First-principles data

| compound | case | theory | remark | isotropic hyperfine interaction with the ²⁹Si nucleus [MHz] | anisotropic HF interaction constant b for ²⁹Si (defined by A∥ = a + 2b) [MHz] |
|---|---|---|---|---|---|
| diamond cubic silicon | H_i-O_i complex, charge 0, spin 1/2, about Cs symmetry, nucleus: Si with 4 Si at 2.35 to 2.36 Å, 3.51 Å from the atom with the most spin, mean of 2 alike | DD-PBE0 on HSE06 geometries | this charge is never the stable one; probably depends on the cell's size; the isotropic part lacks core polarization | -22.1 | 0.83 |
| α-quartz silicon dioxide | Fe_i, charge +2, spin 2, about C1 symmetry, nucleus: Si with 4 O at 1.58 to 1.67 Å, 2.85 Å from the atom with the most spin, mean of 2 alike | PBEsol on HSE06 geometries | the isotropic part lacks core polarization | -0.62 | -0.63 |